First-principles data

According to DFT (r2SCAN), the (210) surface of cubic SnS2 (stannic sulfide) [No. 227] (top layer 0.5 S (out of SnS2), then SnS1.5 (out of SnS2) and SnS2, from the bulk band edges) has an IP of 6.52 eV. Experiment gives SnS2 (P-3m1) an ionisation energy of 6.44 eV (single crystal, 300 K, slight surface contamination, possible band bending, XPS).